## splitting of surface-bound SiI3N(C(CH3)(NCH3))(CH3) into surface-bound SiI2N(C(CH3)(NCH3))(CH3) and one iodine adatom on the CoSi(100) face terminated by both cobalt and silicon
RPBE//rev-vdW-DF2 results
remark: not checked against measurements; a lower, chelated state may have been missed
energy of reaction with all species adsorbed separately: -1.82 eV

## gaseous FeCp(SiH3)(CO)⁻, doublet, anion of: carbonyl(cyclopentadienyl)(silyl)iron
r2SCAN-D4//ωB97X-D3(BJ) results
relative electronic energy of the quartet state (doublet = 0): 0.94 eV

## ZnO, point defect Ni_Zn, charge state +1, 3 unpaired electrons
r2SCAN meta-GGA results
interatomic separation r(Ni-O) for the 4 O atoms closest to Ni: 1.88 Å
spring constant along the Ni–O axis for each of the 4 nearest O atoms: 8.7 eV/Å²

## polar orthorhombic (Pca21) HfO2 with Cr on 18.8% of the cation sites and compensating vacancies on 4.69% of the O sites, no applied stress, random alloy modelled by one Hf26Cr6O61 SQS, single-domain, axis convention: 1 the longest axis, 3 parallel to P on the fluorite-referenced branch
DFT (PBEsol) results
remark: not checked against measurements; uncertain, as one strain is very soft
piezoelectric coefficient d33: -4.5 pm/V
piezoelectric coefficient d31: -0.9 pm/V
piezoelectric coefficient d32: -1.6 pm/V
piezoelectric coefficient d15: -6.0 pm/V
piezoelectric coefficient d24: 5.8 pm/V

## Si, (Sn_Si–N_i) defect complex, charge 0, spin 1/2, about Cs symmetry, nucleus: Si with 1 N at 1.76 Å, 3 Si at 2.32 to 2.65 Å and 1 Sn at 2.63 Å, 2.65 Å from the atom with the most spin
HSE06 hybrid DFT results
remark: sensitive to the k-mesh; the isotropic part lacks core polarization
²⁹Si A-tensor principal component of least magnitude: -33.3 MHz
²⁹Si hyperfine parameter A2 (principal values ordered by magnitude): -33.9 MHz
²⁹Si HF tensor principal value Aii (largest in magnitude): -42.4 MHz

## amorphous InGaZnO4, In atom (bonded to 5 O; 3.46 Å from the defect) at interstitial H (charge -1; as a hydroxyl; nearest metals Zn at 2.6 Å, Zn at 2.7 Å, In at 2.7 Å, Ga at 3.1 Å and Ga at 3.3 Å)
r2SCAN meta-GGA results
remark: such values missed their lab check, which had only other elements; a learned potential made the glass; metals trap two of the electrons, and in HSE06 such forms are almost never as stable as charge +1; includes a lasting rearrangement of the glass
nuclear quadrupole interaction constant C_Q(¹¹⁵In): -255 MHz
asymmetry parameter of the nuclear quadrupole interaction: 0.89

## β-Si3N4(10-10) with 4.5 NH2 and 4.5 NH per nm², etch step (*N)3Si(NH2) + H2O(g) → (*N)2Si(NH2)(OH) + *NH (H2O breaking the Si-N back bond), 1.32 nm² cell
r2SCAN+rVV10 results
change in zero-point energy upon adsorption, before reaction: 0.09 eV

## free-standing (-101) slab of monoclinic (P21/c) ZrO2 with 8 cation layers, after adsorption of 1 H2O per 35 Å² on each of the two surfaces
PBEsol on r2SCAN+rVV10 geometries results
remark: not checked against measurements; sensitive to the arrangement of H
unsigned vacuum potential jump ΔV_vac between opposite faces: 0.00 eV

## Ti6O (space group P-31c, #163), r2SCAN-optimized geometry
r2SCAN meta-GGA results
product of bulk resistivity and electron mean free path for current along a, with constant mean free path: 26.0 ×10⁻¹⁶ Ω m²
(ρ₀λ)_c, constant mean free path: 22.1 ×10⁻¹⁶ Ω m²
ρλ product (constant mean free path, from the direction-averaged conductivity): 24.6 ×10⁻¹⁶ Ω m²

## RhAl (space group Pm-3m, #221), freestanding 1.05 nm (110) film, slab of 5 atomic layers, ordered Cl adlayer (8 atoms/nm²) on the top surface
r2SCAN meta-GGA results
Fermi-level DOS normalized per conductor atom: 0.282 states/(eV atom)

## rhombohedral MoS2, point defect Zn_Mo
r2SCAN+rVV10 with HSE06 band edges results
remark: such peaks were too low in GaN
photoluminescence peak energy for radiative recombination of a valence-band hole with the defect in charge state -2: 0.92 eV

## Al2Ca (space group Fd-3m, #227), point defect Al_Ca
PBEsol + dilute-defect thermodynamics results
remark: not checked against measurements
E_f^eff (300 °C, stoichiometric): 1.33 eV
E_f^eff (300 °C, 0.2 at.% excess Al): 0.00 eV
E_f^eff (300 °C, 0.2 at.% excess Ca): 2.97 eV

## aqueous cleavage of the Si-Cl bond of Si(OSiH3)(OH)2-Cl (a cluster model of SiO2 with leftover Cl) by HF, 1 M etchant, 3 more waters treated explicitly, associative channel
LC-ωPBE-D3(BJ)/SMD//B3LYP-D4 results
remark: this method missed its lab check
Gibbs energy of activation at 25 °C taken as the largest increase from the reactants or any preceding minimum: 45.2 kJ mol⁻¹
decadic logarithm of the Eyring–Polanyi rate per bond in s⁻¹ at 25 °C with etchant at 1 mol dm⁻³: 4.9

## amorphous InZnO_x (In/Zn = 1/1), Zn atom (neighbours O at 1.94, 1.97, 2.00 and 2.45 Å; H at 1.66 Å; nearest metal Zn at 2.68 Å; 1.66 Å from the defect) at interstitial H (charge 0; as H on metal; nearest metals Zn at 1.7 Å, In at 2.2 Å, Zn at 2.3 Å, In at 2.6 Å and Zn at 2.9 Å)
HSE06 on r2SCAN geometries results
remark: a learned potential made the glass; the structure isn't a minimum in HSE06; this form is never the stable one in HSE06
s-channel spin population in the atom's projector augmented-wave sphere: -0.005 electrons
α minus β p-electron population in the atom's PAW sphere: 0.011 electrons
spin-up minus spin-down d occupation in the atom's PAW sphere: 0.074 electrons

## Si at the (11-22)[1-100] symmetric tilt boundary in hexagonal close-packed Ru, with 1.06 solute atoms per square nanometre
r2SCAN meta-GGA results
remark: this method missed its lab check
minimum segregation energy over all sites, relative to the most stable bulk Ru site (negative if bound): -0.33 eV

## gaseous AsI3, name: arsenic triiodide
ωB97M-V//ωB97X-D3(BJ) results
remark: not checked against measurements; probably a little low, as the bonds to iodine come out too short
E(neutral) − E(anion) with both at the neutral equilibrium geometry: 1.26 eV
vertical detachment energy (VDE) of the anion: 3.43 eV

## InP, point defect V_P, charge +2, spin 1/2, about C3v symmetry, nucleus: In with 3 P at 2.51 Å, with the most spin, mean of 3 alike
HSE06 hybrid DFT results
remark: this charge is never the stable one
spin-up minus spin-down electron count in the atom's Voronoi cell: 0.170 electrons
net s-electron spin within the atom's projector augmented-wave sphere: 0.008 electrons
net p-electron spin within the atom's projector augmented-wave sphere: 0.072 electrons
atomic d spin population ρd (PAW sphere): 0.003 electrons

## Cl/Ge(100), coverage 4.7 Cl nm⁻², adsorbed on the clean p(2×2) buckled-dimer reconstruction, reaction Cl(g) → Cl(surface), 1.28 nm² surface cell
HSE06//r2SCAN+rVV10 results
remark: r2SCAN+rVV10 missed its lab check on metals
cumulative average reaction energy up to this coverage, starting from zero: -3.37 eV

## Pt5AgSi (space group P4/mmm, #123), Fuchs–Sondheimer p = 0, no grain-boundary scattering, averaged over orientations
PBEsol + a Boltzmann size-effect model results
remark: not checked against measurements; its bulk resistivity comes from a calculation that missed its lab check
295 K resistivity of a square nanowire, 5 nm × 5 nm cross-section: 29.5 uOhm cm
295 K resistivity of a square nanowire, 10 nm × 10 nm cross-section: 21.1 uOhm cm
295 K resistivity of a square nanowire, 20 nm × 20 nm cross-section: 16.8 uOhm cm
295 K resistivity of a square nanowire, 50 nm × 50 nm cross-section: 14.3 uOhm cm

## gaseous CoCp2, name: bis(cyclopentadienyl)cobalt
binary-encounter-Bethe (BEB) theory on Hartree-Fock orbitals with an ωB97M-V threshold results
remark: not checked against measurements; its ionization threshold is unsure; Hartree-Fock's electronic state may differ from DFT's; a ground state's spin is unsure
maximum total electron ionization cross section σ_max: 23.8 Å²
position of the maximum in the electron ionisation cross-section: 78 eV

## MeCHO adsorbed on bare α-MoO3(010), undissociated, 0.77 molecules/nm²
rev-vdW-DF2//r2SCAN+rVV10 results
remark: at best metastable, as a reacted form is lower in r2SCAN+rVV10
electronic adsorption energy ΔE_ads, exothermic negative: -0.35 eV

## porous carbon-doped oxide (SiCOH) with a methyl-to-silicon ratio of 2:3 (Si27C18O45H54 supercell), reaction Si-O + NH3 → Si-NH2 + H-O of one molecule with one Si-O bond, lowest obtained in a survey of bonds of the same type
rev-vdW-DF2 on r2SCAN+rVV10 geometries results
remark: the same calculation in r2SCAN+rVV10 missed its lab check on reaction energies; the glass is a bond-switching model
overall reaction energy from the free gas molecule and guest-free glass to the product (negative if downhill): 0.11 eV

## amorphous In-Ga-Zn oxide (In:Ga:Zn = 1:1:2), Zn atom (bonded to 4 O; 3.41 Å from the defect) at an O vacancy holding two H (charge +2; as one H on metal and a hydroxyl; the missing O was bonded to 3 In and 1 Zn; nearest metals Zn at 1.9 Å, In at 2.0 Å, In at 2.3 Å, In at 2.9 Å and Zn at 3.7 Å)
HSE06 on r2SCAN geometries results
remark: such values missed their lab check; a learned potential made the glass
C_Q(⁶⁷Zn): -13.3 MHz

## monoclinic (P21/c) Hf0.5Zr0.5O2 with Yb on 6.25% of the cation sites and compensating vacancies on 1.56% of the O sites, stress-free, one quasi-random Hf15Zr15Yb2O63 cell
DFT (PBEsol) results
εr^S (static, mean): 19.1
lowest principal clamped static permittivity ε^S: 16.0
intermediate principal static dielectric constant (strain-clamped): 19.9
highest principal component of the static clamped-strain permittivity: 21.4